Task: estimate the PBE0-D3(BJ) result for gaseous Si(CH3)3(OCH(CH2N(CH3)2)(CH3)).
Answer: longest C–N bond distance 1.45 Å, Si-O bond length 1.65 Å and Si-C bond length 1.87 Å